Simulation summary

Formula, System, Method, Remark, Surface energy [J/m²]
FeB-type HfSi, "(001)-oriented surface, 15.6 Å film", PW91, doubtful: it includes the strain energy of another functional's geometry, 2.30